compound  space group  system  functional  result
SrCd2Sb2  P-3m1  -  r2SCAN+rVV10  bulk modulus 45 GPa
AgSi2As3  Cc  (010) surface  r2SCAN+rVV10  surface energy 0.80 J/m2
AlZn2Hf  P4/mmm  -  DFT (PBEsol)  volume 15.9 Å³/atom
Sc2SiBSe (0001) surface  P-6m2  -  r2SCAN meta-GGA  surface energy 1.34 J/m2
Ru3Sr7O13  Pbam  -  r2SCAN meta-GGA  formation energy -2.40 eV/atom
Zr2YN3  P-3m1  -  r2SCAN meta-GGA  volume 12.8 Å³/atom
AlGe2Si2As  Pmn21  -  r2SCAN+rVV10  formation energy -0.18 eV/atom
Cr2S3  R-3c  temperature: 300  r2SCAN meta-GGA  share of the heat-carrying phonons' scattering that is by four-phonon collisions at 300 K by the Boltzmann equation in r2SCAN 3.4 %; free path beyond which half of the heat is carried at 300 K by the Boltzmann equation in r2SCAN 78.1 nm